## amorphous indium gallium zinc oxide with an atomic ratio of In:Ga:Zn = 5:1:6, O atom (bonded to 1 In, 1 Ga and 1 Zn; 3.04 Å from the defect) at an O vacancy with one H 2.1 Å away (charge -1; as H on metal; the missing O was bonded to 2 In and 2 Zn; the metals nearest to the vacant site are In at 1.4 Å, Zn at 2.2 Å, Zn at 2.6 Å, Zn at 2.7 Å and In at 2.7 Å)
r2SCAN results
remark: not checked against measurements; a learned potential made the glass; the structure isn't a minimum in HSE06; it may ionize in a larger cell; metals trap two of the electrons, and in HSE06 such forms are almost never as stable as charge +1; without the cell's charged background, about 0.2 eV higher per unit of positive charge; with the core hole its sign may differ
initial-state O 1s binding-energy shift (relative to its element's mean in the defect-free film): 0.09 eV
initial-state O 1s binding-energy shift (relative to the same atom without the defect): 0.18 eV

## cubic yttrium sesquioxide, complex formed by substitutional germanium on the yttrium site and substitutional nitrogen on the oxygen site, energetically preferred configuration in each charge state
DD-r2SCAN results
remark: not checked against measurements
relaxation volume (charge -2, Fermi level at the valence band top): 11.2 Å³
relaxation volume (charge -2, Fermi level at the conduction band bottom): 1.9 Å³
slope of the formation energy with tensile biaxial strain in the (001) plane (charge -2, Fermi level at the valence band top, minimum over orientations): -121 meV/%
slope of the formation energy with tensile biaxial strain in the (001) plane (charge -2, Fermi level at the valence band top, maximum over orientations): -98 meV/%
slope of the formation energy with tensile strain under uniaxial stress along [110] (charge -2, Fermi level at the valence band top, minimum over orientations): -71 meV/%
slope of the formation energy with tensile strain under uniaxial stress along [110] (charge -2, Fermi level at the valence band top, maximum over orientations): -9 meV/%

## bare hexagonal La2O3(0001), C atom (bonded to O and Mo, and to La of the surface) of intact adsorbed Mo(CO)6, coverage 0.83 per nm²
r2SCAN ΔSCF on r2SCAN+rVV10 geometries results
remark: not checked against measurements; a bond of the surface opens; a little less sure, as it converged slowly
core-level C 1s binding-energy shift (relative to C bonded to O and Mo in gaseous hexacarbonylmolybdenum): -2.46 eV
final-state (screening) part of the C 1s shift (relative to C bonded to O and Mo in gaseous hexacarbonylmolybdenum): -1.44 eV

## reaction Co(acac)3(g) + SiH4(g) → CoSi(s) + 9/2 C2H4(g) + 6 CO(g) + 7/2 H2(g), acac: acetylacetonate
ωB97M(2) with measured sublimation enthalpies and rev-vdW-DF2's formation energy of the solid results
remark: the same calculation in ωB97M-V missed its lab check
reaction enthalpy at 298 K: 7.04 eV

## HCl* decomposition into Cl* + H* on aluminum/rhodium-terminated RhAl(110) with 7.9 phosphorus atoms per nm² already adsorbed, surface cell area 1.01 nm²
harmonic transition-state theory on RPBE//rev-vdW-DF2 results
remark: the layer has a lower arrangement that the search missed; the surface itself rearranges; the search may have missed a lower arrangement of the layer
log10 of the forward rate constant in s⁻¹ (200 °C): 11.4
log10 of the forward rate constant in s⁻¹ (300 °C): 11.4
log10 of the forward rate constant in s⁻¹ (400 °C): 11.5
log10 of the reaction probability per collision from the gas (300 °C): -3.9

## surface reaction Ru(acac)2(CO)$_2$* -> Ru(acac)(CO)$_2$* + acac* on the (10$\bar{1}$5) surface of Ru precovered with 10.6 B per nm², 1.69 nm² cell, acac: acetylacetonate
harmonic transition-state theory on rev-vdW-DF2 results
remark: this method missed its lab check on clean surfaces' barriers; the barrier may be too high, as the path starts above the reactants' lowest state; the surface itself rearranges; the search may have missed a lower arrangement of the layer; DFT didn't follow the whole path; may be too fast, as any rise to the separated fragments isn't counted
log10 of the reaction probability per collision from the gas (300 °C): 0.0

## SiH$_3$CH$_3$* → SiH$_2$CH$_3$* + H* on Ni/Si-terminated NiSi(111) with 1.9 acac per nm², 1.54 nm² cell, acac: acetylacetonate
r2SCAN+rVV10//rev-vdW-DF2 results
remark: not checked against measurements
reaction energy (each species adsorbed separately): -1.23 eV

## H$_2$PO$_4$⁻-mediated Si–N bond breaking in the Si(NH$_2$)$_2$F-N(SiH$_3$)$_2$ cluster model of silicon nitride in water, with 3 extra explicit water molecules and 1 M etchant, via an associative route
LC-ωPBE-D3(BJ)/SMD//B3LYP-D4 results
remark: this method missed its lab check; probably overstates the barrier, as another protonated group would leave first; ωB97M-V's Si-N barriers are far below those from measured etch rates
Gibbs energy barrier at 25 °C (largest rise from the reactants or any minimum reached first): 56.1 kJ/mol
log10 of the Eyring rate per bond in s⁻¹ (25 °C, 1 mol/L of etchant): 3.0